Simulation summary

[DD-PBE0 on HSE06 geometries] alpha-quartz SiO2 (space group P3221), Fe on Si's site, charge -2, spin 2, about C2 symmetry, nucleus: O with 2 Si at 1.59 to 1.63 Å, 4.44 Å from the atom with the most spin, mean of 2 alike: ¹⁷O isotropic hyperfine coupling constant = -0.60 MHz, ¹⁷O anisotropic HFCC A_aniso (A∥ = A_iso + 2A_aniso) = -0.14 MHz, ¹⁷O NQCC = -5.29 MHz, atomic spin population (Voronoi partitioning) = 0.002 electrons
[PBEsol on HSE06 geometries] ferroelectric orthorhombic hafnium dioxide, C-on-O substitution (C_O), charge -1, spin 1/2, on the O site with 4 Hf at a mean 2.18 Å, about C1 symmetry, nucleus: O with 3 Hf at 2.09 to 2.12 Å, 4.26 Å from the atom with the most spin (remark: the electron may be partly the host's own): ¹⁷O isotropic hyperfine coupling constant = -8.46 MHz, ¹⁷O anisotropic HFCC A_aniso (A∥ = A_iso + 2A_aniso) = -3.11 MHz, ¹⁷O NQCC = 1.65 MHz, atomic spin population (Voronoi partitioning) = 0.019 electrons